With r²SCAN, we obtain for Re incorporated on the Ru sublattice in RuTi in Pm-3m, cubic (remark: not checked against measurements) a solution energy (against bulk Re and bulk Ru) of 0.50 eV.

Calculations on Si incorporated on the Al sublattice in OsAl in Pm-3m, cubic (Δμi ≤ 0 and vacancy E_f ≥ 0 as the only bounds on the rich limits, no limits from other compounds) with PBEsol on r2SCAN geometries (remark: not checked against measurements) yield a solution energy (Os-rich, Si from bulk Si) of -1.19 eV and a solution energy (Al-rich, Si from bulk Si) of -0.48 eV.

Calculations on Ru incorporated on the B sublattice in tantalum diboride (TaB2) in P6/mmm, hexagonal with RPBE on r2SCAN geometries (remark: not checked against measurements) yield a solution energy (against bulk Ru and bulk B) of 2.03 eV.

With PBEsol on r2SCAN geometries, we obtain for an Au interstitial defect in vanadium aluminum carbide (V2AlC) in P63/mmc, hexagonal (remark: not checked against measurements) a solution energy (against bulk Au) of 2.95 eV.

Calculations on Fe incorporated on the N sublattice in molybdenum mononitride (MoN) in Pnma, orthorhombic (Δμi ≤ 0 and vacancy E_f ≥ 0 as the only bounds on the rich limits, no limits from other compounds) with PBEsol on r2SCAN geometries (remark: not checked against measurements; the perfect host can distort, which makes this less sure) yield a solution energy (Mo-rich, Fe from bulk Fe) of 3.75 eV and a solution energy (N-rich, Fe from bulk Fe) of 4.82 eV.

Calculations on Br bound to the Si vacancy in titanium monosilicide (TiSi) in Pnma, orthorhombic (Br coordinated by 5 Ti and 2 Si, vacancy formation energy included, Br referenced to Br2 gas and removed Si to elemental Si) with r²SCAN (remark: not checked against measurements) yield a solution energy (without zero-point energy) of 2.93 eV and a solution energy (with zero-point energy) of 2.96 eV.

Calculations on an extra Co atom in amorphous Ge2As3Se5 (charge +1, Fermi level at mid-gap, mean over cells' lowest sites) with r2SCAN+rVV10 on r2SCAN geometries (remark: not checked against measurements; a learned potential made the glass; the guest binds to a flaw of the glass in some cells) yield a solution energy (against bulk Co) of 0.16 eV and a solution energy (against a free Co atom) of -4.73 eV.

Calculations on Ca on Si's site in Ni2Si in Pnma with r²SCAN (remark: not checked against measurements) yield a solution energy (against bulk Ca and bulk Si) of 2.87 eV.

Calculations on Cl bound to the Si vacancy in palladium silicide (Pd2Si) in P-62m, hexagonal (energetically preferred Si site, Cl adjacent to 9 Pd, includes forming the vacancy, Cl2 gas as the chlorine source, removed atom going to pure silicon) with RPBE on rescaled r2SCAN geometries (remark: not checked against measurements) yield a solution energy (without zero-point energy) of 2.47 eV and a solution energy (with zero-point energy from r2SCAN) of 2.49 eV.

With r²SCAN, we obtain for Pd incorporated on the Al sublattice in Ti2AlN in P63/mmc, hexagonal (remark: not checked against measurements) a solution energy (against bulk Pd and bulk Al) of 0.09 eV.

Calculations on I bound to a monovacancy in tungsten (W) in Pm-3n, cubic (most stable inequivalent W site, I coordinated by 14 W, vacancy formation included, I from HI releasing H2) with r²SCAN (remark: not checked against measurements) yield a solution energy (without zero-point energy) of 5.25 eV and a solution energy (with zero-point energy) of 5.27 eV.

Calculations on W on Ta's site in Ta5N6 in P63/mcm (the lowest of the inequivalent sites) with optB86b-vdW on r2SCAN geometries (remark: not checked against measurements) yield a solution energy (against bulk W and bulk Ta) of 2.07 eV.